Simulation summary

Calculations on carbon on the oxygen site adjacent to titanium on the hafnium site in hafnia (Pca2_1) (charge -1, spin 1/2, on the O site with 3 Hf at a mean 2.10 Å, about C1 symmetry, nucleus: Hf with 6 O at 2.03 to 2.29 Å and 1 C at 2.25 Å, 2.25 Å from the atom with the most spin) with r2SCAN on HSE06 geometries (remark: this charge is never the stable one; the electron may be partly the host's own) yield a N↑ − N↓ in the atom's Voronoi cell of 0.007 electrons.
With DD-PBE0 on HSE06 geometries, we obtain for tungsten on the silicon site in zinc-blende silicon carbide (3C polytype, charge 0, spin 1, about Td symmetry, nucleus: Si with 4 C at 1.89 Å, 4.36 Å from the atom with the most spin, mean of 6 alike) a N↑ − N↓ in the atom's Voronoi cell of 0.001 electrons.
Calculations on a substitutional chlorine dopant in diamond cubic silicon (Fd-3m) (charge 0, spin 1/2, about C1 symmetry, nucleus: Si with 3 Si at 2.31 Å, 4.35 Å from the atom with the most spin) with DD-PBE0 on HSE06 geometries (remark: may be spin-contaminated) yield a N↑ − N↓ in the atom's Voronoi cell of -0.242 electrons.
With HSE06, we obtain for hafnium on the lanthanum site adjacent to a missing oxygen atom in A-type lanthana (charge 0, spin 1/2, on the O site with 4 La at a mean 2.39 Å, about Cs symmetry, nucleus: La with 7 O at 2.37 to 2.88 Å, 3.75 Å from the atom with the most spin, mean of 2 alike) (remark: this charge is never the stable one) a N↑ − N↓ in the atom's Voronoi cell of 0.038 electrons, a spin-up minus spin-down p occupation in the atom's PAW sphere of 0.001 electrons, a d-projected spin magnetization within the atom's PAW sphere of 0.016 electrons and a Nf↑ − Nf↓ in the atom's PAW sphere of 0.005 electrons.
With HSE06, we obtain for hafnium on the silicon site adjacent to a missing nitrogen atom in beta-silicon nitride (P6_3/m) (charge 0, spin 1/2, on the N site with 3 Si at a mean 1.73 Å, about Cs symmetry, nucleus: Hf with 4 N at 2.01 to 2.74 Å, part of the defect and with the most spin) a N↑ − N↓ in the atom's Voronoi cell of 0.269 electrons, a s-projected spin magnetization within the atom's PAW sphere of 0.001 electrons, a spin-up minus spin-down p occupation in the atom's PAW sphere of 0.008 electrons and a d-projected spin magnetization within the atom's PAW sphere of 0.195 electrons.
Calculations on tin on the yttrium site in cubic yttria (Ia-3) (charge -2, spin 1/2, on the Y site with 6 O at a mean 2.28 Å, about C3 symmetry, nucleus: Sn with 3 O at 2.39 to 2.40 Å, part of the defect and with the most spin) with r2SCAN on HSE06 geometries (remark: this charge is never the stable one) yield a N↑ − N↓ in the atom's Voronoi cell of 0.422 electrons.
Calculations on P on Ga's site in zinc-blende GaP (F-43m) (charge +1, spin 1/2, about C3v symmetry, nucleus: Ga with 4 P at 2.36 Å, 5.87 Å from the atom with the most spin, mean of 3 alike) with HSE06 yield a N↑ − N↓ in the atom's Voronoi cell of 0.008 electrons, a s-projected spin magnetization within the atom's PAW sphere of 0.003 electrons, a spin-up minus spin-down p occupation in the atom's PAW sphere of 0.005 electrons and a d-projected spin magnetization within the atom's PAW sphere of 0.001 electrons.
With r2SCAN on HSE06 geometries, we obtain for a nitrogen self-interstitial adjacent to a nitrogen self-interstitial in wurtzite aluminum nitride (charge -1, spin 1/2, about C1 symmetry, nucleus: Al with 5 N at 1.90 to 2.00 Å, 1.91 Å from the atom with the most spin) a N↑ − N↓ in the atom's Voronoi cell of 0.007 electrons.